Calculated properties

compound, space group, system, method, calculated bandgap energy [eV], expt.
AuMg3N, "Pm-3m, no. 221", -, HSE, 0.0, -
Na4Cs4Po3Te, "I4mm, no. 107", -, HSE, 2.2, -
SrZrO3, P63/mmc, -, TASK, 4.7, -
thallium cobalt trichloride, "P6_3/mmc, no. 194", "-2.4% biaxial strain in the (10-10) plane, other dimensions held", LDA+U, 0.4, -
Ag2BaS2, "I4/mmm, no. 139", -, PBE0, 2.6, -
InB3N4, P-43m, at 6 GPa, HSE, 4.7, -
CH5NO2, "Pc, no. 7", at 4 GPa, PBEsol+D3(BJ), 4.0, -
AgAuS, P21/m, -1% biaxial strain in the (100) plane, r2SCAN+rVV10, 0.4, -
Sc4PSe3, Pm-3m, -, GGA-PBEsol, 0.0, -
NaGeO6I, P312, -, PBE0, 5.5, -
Ti2Rh, I4/mmm, "-3.6% biaxial strain in the (001) plane, other dimensions held", HSE, 0.0, "unstrained Ti2Rh (phase not stated): band gap 0 eV (a metal, no gap)"
BaPtZn2, R-3m, -, HSE, 0.0, -
ordered Al0.25Ga0.75P, "P3m1, no. 156", +3.6% shear strain between [0001] and [1-100], r2SCAN0, 2.9, -
Ge2S3Se, Pm, on the lattice of Hf2S3Se, r2SCAN+rVV10, 0.5, -
B4As3P, "Cm, no. 8", -, DD-r2SCANH, 1.8, -
WSi, "P4/nmm, no. 129", -, GW (G₀W₀@PBEsol), 0.0, -
Sr2OBr2, "Ibam, no. 72", -, DSH, 6.5, -
HgPbSTe, "Cm, no. 8", -, HSE, 0.7, -
CoAl2, "P4/mmm, no. 123", -, HSE, 0.0, -
KInS2, R-3m, -, r²SCAN, 2.5, -
B1 calcia, -, -, LAK, 4.3, "band gap 6.9 eV (direct, from optical data)"
cadmium cyanamide, "R-3m, no. 166", "+1.6% biaxial strain in the (11-20) plane, other dimensions held", GGA-PBEsol, 2.2, -
Sn3Cd5Se8, "R-3m, no. 166", +1.5% biaxial strain in the (0001) plane, DFT-LDA, 0.0, -
C4O6, "P2_1/c, no. 14", at 4 GPa, HSE06+D3(BJ), 5.4, -
lanthanum sulfide iodide, "R-3m, no. 166", -, TM, 2.6, -
ordered RbMg0.5Zn0.5F3, "Fm-3m, no. 225", -, HSE, 8.1, -
L12 Pd3Ti, "Pm-3m, no. 221", "+1.5% biaxial strain in the (111) plane, other dimensions held", GGA-PBEsol, 0.0, -
Al2B3N5, Imm2, -1% biaxial strain in the (001) plane, HSE, 4.4, -
ZnHg2MgCd2S6, "Cm, no. 8", -, GGA-PBEsol, 0.8, -
CdTlAsSe, R3m, -, PBEsol0, 0.6, -
TiZrHfS6, "P312, no. 149", -, HSE06+D3(BJ), 1.1, -
GeIn2S2Te2, "R3m, no. 160", -, rVV10, 0.0, -